crystal & symmetry & case & method & formation energy [eV] \\
\hline
V2MoB6 & P6/mmm & neutral Mo vacancy, 54-atom cell, from the pure elements & PBEsol & 0.85 \\
WSSe & Pnma, #62 & neutral S monovacancy, supercell size: 24 atoms, reference: pure elements & PET-MAD-S 1.6+D3(BJ) (machine-learned potential) & 3.92 \\